compound, functional, remark, net spin moment (charge +1) [μB], "distance from the Br atom to its nearest neighbour, N (charge +1) [Å]", Bader charge of the Br atom (charge +1) [e], net spin moment (charge 0) [μB], "distance from the Br atom to its nearest neighbour, N (charge 0) [Å]", Bader charge of the Br atom (charge 0) [e]
an adatom of Br on free-standing monolayer h-BN, HSE06 hybrid DFT, "such sites, shapes and spins missed their lab check", 0.0, 1.95, 0.25, 1, 2.73, -0.18